Simulation summary

Cu₂O₈SmSr₂Ta (P4/mmm) by r²SCAN+U -> electric field gradient V_zz at Sr 2.63 ×10²¹ V/m², (V_xx − V_yy)/V_zz at the Sr site 0.00, unsigned quadrupole coupling constant (QCC) of Sr 19.4 MHz, highest Sr NQR frequency 3.23 MHz, electric field gradient V_zz at Cu -13.8 ×10²¹ V/m², (V_xx − V_yy)/V_zz at the Cu site 0.00
AgSrY₂ (P4mm) by r²SCAN -> electric field gradient V_zz at Sr -4.70 ×10²¹ V/m², (V_xx − V_yy)/V_zz at the Sr site 0.00, unsigned quadrupole coupling constant (QCC) of Sr 34.6 MHz, highest Sr NQR frequency 5.77 MHz, electric field gradient V_zz at Ag -3.93 ×10²¹ V/m², (V_xx − V_yy)/V_zz at the Ag site 0.00
AgBi₂InSe₅ (Cmc2₁) by r²SCAN+rVV10 -> electric field gradient V_zz at Ag 2.42 ×10²¹ V/m², (V_xx − V_yy)/V_zz at the Ag site 0.48, electric field gradient V_zz at In 4.64 ×10²¹ V/m², (V_xx − V_yy)/V_zz at the In site 0.56, unsigned quadrupole coupling constant (QCC) of In 86.6 MHz, highest In NQR frequency 14.1 MHz
Ba₂Ge₂OSc₂ (I4/mmm) by r²SCAN+rVV10 -> electric field gradient V_zz at Ba 4.03 ×10²¹ V/m², (V_xx − V_yy)/V_zz at the Ba site 0.00, unsigned quadrupole coupling constant (QCC) of Ba 23.0 MHz, highest Ba NQR frequency 11.5 MHz, electric field gradient V_zz at Sc -1.51 ×10²¹ V/m², (V_xx − V_yy)/V_zz at the Sc site 0.70